Calculated properties

We ran r2SCAN+U on Fe1 Ge1 K2 O9 Si2 in P-1 and found that its calculated least direct gap is 0.72 eV.
We ran hybrid DFT (HSE06) on O1 Sn1 Sr3 in P6_3/mmc and found that its calculated least direct gap is 1.28 eV, its calculated band gap with spin-orbit coupling is 1.07 eV, its density is 4.71 g/cm³ and its energy above competing phases is 31 meV/atom. As measured, O1 Sn1 Sr3 (perovskite type, Pm-3m) has a density of 4.78 g/cm³.